Simulation summary

formula & case & theory & mean Bader charge of Nd [e] & mean Bader charge of Hf [e] & mean Bader charge of O [e] \\
\hline
polar orthorhombic HfO$_2$ (space group 29) with cation-site Nd at 6.25% and compensating O vacancies on 1.56% of the O sublattice & in-plane lattice fixed to the polar phase's (001) plane at 0% biaxial strain, most stable orientation of this phase, one Hf$_{30}$Nd$_2$O$_{63}$ special quasirandom structure & r2SCAN+rVV10 & 2.20 & 2.73 & -1.37 \\